First-principles data

compound & symmetry & case & functional & result \\
\hline
SnMn$_{3}$ & P6$_{3}$/mmc & spin-paired calculation & LAK & density of states within about 0.2 eV of the Fermi level 2.346 states/eV per atom; energy relative to the ferromagnetic start 1611 meV per Mn atom \\
ordered WSe$_{1.5}$Te$_{0.5}$ & P3m1 & +3% (0001) biaxial strain, out-of-plane dimension fixed & rev-vdW-DF2 & mean distance to the nearest neighbour 2.603 Å; shortest distance from Te to its first shell of neighbours 2.733 Å; longest distance from Te to its first shell of neighbours 2.733 Å \\